Calculated properties

HSE06 on r2SCAN geometries gives an O atom (bonded to 1 In and 3 Zn; 2.85 Å from the defect) at an O vacancy holding one H (charge +1; as H on metal; the missing O was bonded to 1 In and 3 Zn; nearest metals Zn at 1.7 Å, Zn at 2.0 Å, Zn at 2.3 Å, In at 2.8 Å and In at 3.1 Å) in In-Zn-O in the amorphous phase (In:Zn at. ratio 1:2) (remark: such values missed their lab check; a learned potential made the glass; includes a lasting rearrangement of the glass) an oxygen-17 quadrupolar coupling C_Q of -1.98 MHz.

HSE06 on r2SCAN geometries gives an O atom (bonded to 1 In and 2 Ga; 3.40 Å from the defect) at an O vacancy (charge 0; the missing O was bonded to 1 In and 2 Ga; nearest metals Ga at 1.6 Å, In at 1.7 Å, Ga at 2.8 Å, Ga at 3.2 Å and Ga at 3.6 Å) in amorphous phase of In-Ga-Zn-O with 2:3:1 cation stoichiometry (remark: such values missed their lab check; a learned potential made the glass; includes a lasting rearrangement of the glass) an oxygen-17 quadrupolar coupling C_Q of 4.52 MHz.

r2SCAN predicts that an O atom (bonded to 1 In and 2 Ga; 3.31 Å from the defect) at an O vacancy with two H 3.9 and 4.1 Å away (charge 0; as two H on metals; the missing O was bonded to 3 Ga; the metals nearest to the vacant site are Ga at 2.1 Å, Ga at 2.1 Å, Ga at 2.8 Å, Ga at 2.9 Å and Ga at 2.9 Å) in In-Ga-O in the amorphous phase (In:Ga at. ratio 1:5) (remark: such values missed their lab check; a learned potential made the glass; includes a lasting rearrangement of the glass) has an oxygen-17 quadrupolar coupling C_Q of 5.18 MHz and a quadrupole asymmetry parameter η of 0.41.

r2SCAN gives an O atom (bonded to 4 Zn; 3.42 Å from the defect) at an O vacancy holding one H (charge -1; as H on metal; the missing O was bonded to 1 In and 3 Zn; nearest metals In at 1.5 Å, Zn at 1.8 Å, Zn at 1.9 Å, Zn at 2.2 Å and In at 3.3 Å) in In-Zn-O in the amorphous phase (In:Zn at. ratio 1:3) (remark: such values missed their lab check; a learned potential made the glass; it may ionize in a larger cell; metals trap two of the electrons, and in HSE06 such forms are almost never as stable as charge +1) an oxygen-17 quadrupolar coupling C_Q of 2.33 MHz and a quadrupole asymmetry parameter η of 0.53.

r2SCAN predicts that an O atom (bonded to 3 Ga; 3.24 Å from the defect) at an O vacancy with one H 3.6 Å away (charge -1; as H on metal; the missing O was bonded to 1 In and 2 Ga; the metals nearest to the vacant site are In at 1.5 Å, Ga at 1.7 Å, In at 2.5 Å, Ga at 3.0 Å and Ga at 3.3 Å) in In-Ga-O in the amorphous phase (In:Ga at. ratio 1:2) (remark: such values missed their lab check; a learned potential made the glass; metals trap two of the electrons, and in HSE06 such forms are almost never as stable as charge +1) has an oxygen-17 quadrupolar coupling C_Q of 6.17 MHz and a quadrupole asymmetry parameter η of 0.77.

r2SCAN predicts that an O atom (bonded to 1 Ga and 3 Zn at 1.90 to 2.23 Å) in amorphous Ga-Zn oxide (Ga:Zn = 1:2) (defect-free, quenched sample 6) (remark: such values missed their lab check; a learned potential made the glass) has an oxygen-17 quadrupolar coupling C_Q of -2.31 MHz and a quadrupole asymmetry parameter η of 0.23.

LAK on r2SCAN geometries predicts that an O atom (bonded to 2 Ga and 2 Zn; 3.23 Å from the defect) at an O vacancy holding one H (charge -1; as H on metal; the missing O was bonded to 2 Ga and 1 Zn; nearest metals Ga at 1.4 Å, Ga at 2.1 Å, Zn at 2.6 Å, Ga at 2.9 Å and Ga at 3.1 Å) in amorphous In-Ga-Zn oxide (In:Ga:Zn = 1:2:1) (remark: such values missed their lab check; a learned potential made the glass; it may ionize in a larger cell; metals trap two of the electrons, and in HSE06 such forms are almost never as stable as charge +1) has an oxygen-17 quadrupolar coupling C_Q of -2.83 MHz.

HSE06 on r2SCAN geometries predicts that an O atom (bonded to 3 In and 1 Ga; 3.30 Å from the defect) at an O vacancy with two H 2.1 and 4.1 Å away (charge +2; as one H on metal and a hydroxyl; the missing O was bonded to 1 In and 2 Ga; the metals nearest to the vacant site are Ga at 2.4 Å, In at 2.5 Å, Ga at 2.6 Å, In at 3.2 Å and In at 3.3 Å) in amorphous In-Ga-Zn oxide (In:Ga:Zn = 3:2:1) (remark: such values missed their lab check; a learned potential made the glass) has an oxygen-17 quadrupolar coupling C_Q of -2.50 MHz.

r2SCAN gives an O atom (bonded to 2 In and 1 Ga; 2.56 Å from the defect) at interstitial H (charge -1; as H on metal; nearest metals In at 1.8 Å, In at 2.0 Å, Ga at 2.9 Å, In at 3.1 Å and In at 3.3 Å) in In-Ga-O in the amorphous phase (In:Ga at. ratio 3:1) (remark: such values missed their lab check; a learned potential made the glass; usually not the lowest form at this charge) an oxygen-17 quadrupolar coupling C_Q of 4.61 MHz and a quadrupole asymmetry parameter η of 0.47.

LAK on r2SCAN geometries gives an O atom (bonded to 3 In and 1 Zn; 3.56 Å from the defect) at an O vacancy (charge +2; the missing O was bonded to 1 In and 3 Zn; nearest metals Zn at 1.9 Å, Zn at 2.3 Å, Zn at 2.4 Å, In at 2.5 Å and In at 3.3 Å) in In-Zn-O in the amorphous phase (In:Zn at. ratio 2:1) (remark: such values missed their lab check; a learned potential made the glass) an oxygen-17 quadrupolar coupling C_Q of -1.38 MHz.

HSE06 on r2SCAN geometries gives an O atom (bonded to 1 Ga and 3 Zn at 1.89 to 2.08 Å) in Ga-Zn-O in the amorphous phase (Ga:Zn at. ratio 1:5) (defect-free, melt-quenched sample 6) (remark: such values missed their lab check; a learned potential made the glass) an oxygen-17 quadrupolar coupling C_Q of 2.12 MHz.

r2SCAN predicts that an O atom (bonded to 3 Ga; 2.71 Å from the defect) at an O vacancy holding one H (charge +1; as H on metal; the missing O was bonded to 2 Ga and 1 Zn; nearest metals Ga at 2.1 Å, Zn at 2.4 Å, Ga at 2.5 Å, Ga at 2.6 Å and Zn at 3.2 Å) in amorphous Ga-Zn oxide (Ga:Zn = 2:1) (remark: such values missed their lab check; a learned potential made the glass) has an oxygen-17 quadrupolar coupling C_Q of 5.32 MHz and a quadrupole asymmetry parameter η of 0.36.